DFT results

Nb-Fe-Co compound Nb2Fe3Co (space group #166)
functional: MACE-MPA-0 (machine-learned potential)
atomic volume: 13 Å^3/atom